Calculated properties

orthorhombic GeSi3O8 (space group Immm, orthorhombic), (010) plane strained biaxially by -1.5%; PBEsol; atomic volume: 8.0 A^3/atom